Calculated properties

| crystal | symmetry | theory | bandgap calculated with the PBE0 hybrid functional [eV] |
|---|---|---|---|
| rhombohedral SnRbF₃ | R3m | PBE0 | 5.26 |